{"compound": "AlN", "system": "Na substituting for Al (Na_Al), charge -1, spin 1/2, about Cs symmetry, nucleus: Al with 4 N at 1.88 to 1.90 Å, 4.57 Å from the atom with the most spin, mean of 2 alike", "method": "r2SCAN on HSE06 geometries", "quadrupole coupling eQVzz/h of ²⁷Al [MHz]": -2.18, "net spin on the atom (in its Voronoi cell) [electrons]": 0.004}